First-principles data

FeCl2, sheet, two layers, turned 180°, Cl over Cl by LDA => calculated E_gap 0.00 eV
Zn2C3 (C2/m) by HSE06 (remark: doubtful) => calculated E_gap 1.48 eV